Calculated properties

- AuSnInSe3 (space group Cmcm), (010) surface, 13.9 Å film: LDA electron affinity 4.06 eV
- Sr₂SbSnP (space group P2₁/m, monoclinic), (010) surface plane, 4.4-Å-thick slab: r²SCAN+SOC electron affinity 3.28 eV
- GaSe, S_Se in a sheet, 1 in every 18 substituted: PBE0@PBE electron affinity 3.00 eV
- chalcopyrite CuBSe₂, (110) surface plane, 9.3-Å-thick slab: TASK electron affinity 3.42 eV
- Ag2TlAsS4 (space group I222), (010) surface, 13.6 Å film: HISS (remark: doubtful: the cells may differ in a second way, such as a distortion that only some of them made, so their differences needn't come from the stated change) electron affinity 3.83 eV
- Nb2Sn3S6Se4 (space group Cm), sheet, 2 layers: HSE06+D3(BJ) (remark: doubtful) electron affinity 5.35 eV
- InAlSe₃, neutral Vac_Se (next to 1 Al) in a sheet, supercell of 45 atoms: r²SCAN+rVV10 (remark: doubtful) electron affinity 4.57 eV
- AuCuSeS3 (space group P21/m), (001) surface, 7.6 Å film: HSE03+SOC electron affinity 4.25 eV
- CaTi₂WO₈ (space group C2/m, monoclinic), (110) surface plane, 14.1-Å-thick slab: HSE06 electron affinity 5.09 eV
- KLi₂F₃ (space group I4/mmm, tetragonal), (100) surface plane, 3.8-Å-thick slab: PBEsol electron affinity 1.14 eV
- ordered PbSe₀.₄Te₀.₆ (space group R-3m, rhombohedral), (11-20) surface plane, 4.5-Å-thick slab: r²SCAN+rVV10 electron affinity 3.35 eV
- Cu₂O (space group Cmcm, orthorhombic), (100) surface plane, 3.7-Å-thick slab: HSE12s electron affinity 3.64 eV [measured: Cu2O (cuprite, Pn-3m): electron affinity 3.3 eV (approximate)]
- In₃Ga₂As₃Sb₂ (space group Imm2, orthorhombic), (010) surface plane, 8.7-Å-thick slab: LDA electron affinity 4.27 eV
- ordered CdS₀.₅Te₀.₅ (space group Pmn2₁, orthorhombic), (100) surface plane, 13.1-Å-thick slab: PBEsol electron affinity 4.24 eV
- AgCuAl₂Te₄ (space group I-42m, tetragonal), (100) surface plane, 12.1-Å-thick slab: PBEsol electron affinity 4.64 eV
- LiAlSe₂ (space group I-42d, tetragonal), (110) surface plane, 6.2-Å-thick slab: PBEsol electron affinity 3.62 eV
- AgAuTe (space group C2/m, monoclinic), (001) surface plane, 5.6-Å-thick slab: HSE06 (remark: doubtful) electron affinity 5.00 eV
- RbBS₂, (11-20) slab, ≈8-Å-thick layer: TASK electron affinity 0.48 eV
- HfS (space group I4₁md, tetragonal), (110) surface plane, 17.9-Å-thick slab: r²SCAN+D3(BJ) electron affinity 2.76 eV
- Ba₂SbSnP (space group P2₁/m, monoclinic), (100) surface plane, 14.7-Å-thick slab: N12-SX electron affinity 2.21 eV
- At2Br (space group C2), sheet, 4 layers: rev-vdW-DF2 electron affinity 5.22 eV
- CdZn₄S₄Se (space group I-4m2, tetragonal), (100) surface plane, 5.8-Å-thick slab: r²SCAN+D4 electron affinity 3.59 eV
- Ge₃SSeTe (space group Cm, monoclinic), (010) surface plane, 7.9-Å-thick slab: r²SCAN+rVV10 electron affinity 4.07 eV
- In4AlAs3Sb2 (space group R3m), (11-20) surface, 4.4 Å film: PBEsol electron affinity 3.70 eV